Simulation summary

Formula  Symmetry  System  Theory  Curie temperature from linear-response exchange parameters [K]
Fe2CoGa  F-43m  transition: Curie  r2SCAN linear response, Monte Carlo  1257